Within PBEsol, $\mathrm{Ru_{Ge}}$ in diamond-cubic Ge (1 in 54) is found to have a substitution energy E$_{sub}$ of 1.43 eV.

$\mathrm{Ga_{Si}}$ (site 3 of 6) in rhombohedral C1 Ge1 Si3 (R3m) (1 in 18) was studied in r²SCAN (remark: doubtful), where its substitution energy E$_{sub}$ equals 0.60 eV.

$\mathrm{Ge_{Si}}$ (6-fold site) in benitoite-type BaSi$_4$O$_9$ (1 in 8) was studied in SevenNet-0+D3(BJ) (machine-learned potential), where its substitution energy E$_{sub}$ equals 2.93 eV.

Within BLYP, vanadium replacing Mo (11-fold site) in monoclinic Al8 Mo3 (C2/m) (1 in 9) (remark: doubtful: it includes the strain energy of another functional's geometry) is found to have a substitution energy E$_{sub}$ of 0.60 eV.

Within GAM, Si substituting for Al (12-fold site) in Pd5Al6 (C2/m) (1 in 30) (remark: doubtful: it includes the strain energy of another functional's geometry) is found to have a substitution energy E$_{sub}$ of 0.10 eV.

Within r2SCAN+rVV10, Pb substituting for As (site 1 of 2) in Hf2As (P31m) (1 in 9) is found to have a substitution energy E$_{sub}$ of 2.93 eV.

$\mathrm{W_{Hf}}$ (site 1 of 2) in rhombohedral Hf4 Mg1 Se8 (R$\bar{3}$m) (1 in 8) was studied in r²SCAN, where its substitution energy E$_{sub}$ equals 3.83 eV.

$\mathrm{Sb_{Se}}$ in rhombohedral Pb8 S1 Se3 Te4 (R$\bar{3}$m) (1 in 6) was studied in BLYP (remark: doubtful: it includes the strain energy of another functional's geometry), where its substitution energy E$_{sub}$ equals 2.01 eV.

Within r²SCAN, $\mathrm{Sn_{Mg}}$ in tetragonal Mg1 Mn1 P1 (P4/nmm) (1 in 8) is found to have a substitution energy E$_{sub}$ of 2.22 eV.

Within r2SCAN+D3(BJ), $\mathrm{As_{Se}}$ (site 2 of 3) in trigonal Pt2 S3 Se3 Zr1 (P3m1) (1 in 12) is found to have a substitution energy E$_{sub}$ of 0.62 eV.

$\mathrm{Ni_{Pd}}$ (next to 6 Sn and 3 Y) in trigonal Pd1 Sn1 Y1 (P31m) (1 in 9) was studied in r2SCAN+rVV10, where its substitution energy E$_{sub}$ equals 0.71 eV.

Within SevenNet-0 (machine-learned potential), $\mathrm{Ti_{Zr}}$ (14-fold site) in orthorhombic Al1 N1 Zr3 (Cmcm) (1 in 18) is found to have a substitution energy E$_{sub}$ of 0.19 eV.